First-principles data

Formula; Space group; Case; Method; Remark; Absorption onset (α = 1 μm⁻¹) [eV]
NaCl-type BaS; -; gap: HSE06, wavelength: 589, thickness: 500; r2SCAN with independent particles and HSE06's gap, where absorption reaches 1 per μm; by direct transitions alone, 0.14 eV above the indirect gap; 3.28
NaTeF5; Cm; gap: HSE06, wavelength: 589, thickness: 500; r2SCAN with independent particles and HSE06's gap, where absorption reaches 1 per μm; by direct transitions alone, 0.45 eV above the indirect gap; 7.25